According to HSE06, Si on Al's site next to Zr on Al's site in wurtzite AlN (P63mc) (charge 0, spin 1, about C1 symmetry, nucleus: Al with 4 N at 1.83 to 1.90 Å, 3.21 Å from the atom with the most spin) has a ²⁷Al C_Q of -4.06 MHz, an electric field gradient asymmetry parameter of 0.49, a ∫(ρ↑ − ρ↓) dV over the atom's Voronoi cell of 0.018 electrons, a l = 0 projected spin population in the atom's PAW sphere of 0.003 electrons, a p-projected spin magnetization within the atom's PAW sphere of 0.004 electrons and a N_d↑ − N_d↓ in the atom's PAW sphere of 0.002 electrons.

According to PBEsol on HSE06 geometries, a germanium–zirconium defect pair (Ge_Al–Zr_Al) in alpha-Al₂O₃ (charge -1, spin 1/2, about C3 symmetry, nucleus: Al with 6 O at 1.85 to 1.98 Å, 4.75 Å from the atom with the most spin, mean of 3 alike) has a ²⁷Al C_Q of 2.19 MHz and a ∫(ρ↑ − ρ↓) dV over the atom's Voronoi cell of 0.002 electrons.